formula; symmetry; method; mean atomic volume [A^3/atom]
CaAu10Zn2; Fmmm; r2SCAN; 18
Zr10ReSb5; I422; r2SCAN; 22